Calculated properties

| Crystal | Symmetry | Case | Functional | Result |
|---|---|---|---|---|
| VTa₂HfO₈ | C222 | at 9 GPa | r²SCAN | unit cell dimension a 5.561 Å; cell length b 9.589 Å; c-axis length 5.567 Å; calculated density 8.047 g/cm3; average nearest-neighbour interatomic distance 1.980 Å; min. O–1NN distance 1.950 Å |
| ScSrS₂ | R-3m | - | r²SCAN | unit cell dimension a 3.901 Å; c-axis length 19.83 Å; calculated density 3.749 g/cm3; average nearest-neighbour interatomic distance 2.733 Å |
| WMo2ReS8 | - | sheet, +2% uniaxial strain along a shortest lattice vector | GGA-PBEsol | density of states within about 0.2 eV of the Fermi energy 0.474 states/eV per atom; strain energy Es 0.832 meV atom⁻¹; σ2D (uniaxial, tensile positive) 0.916 N/m |
| PdNi₅ | P4/mmm | - | r²SCAN | magnetic moment per atom 0.66 μB per atom |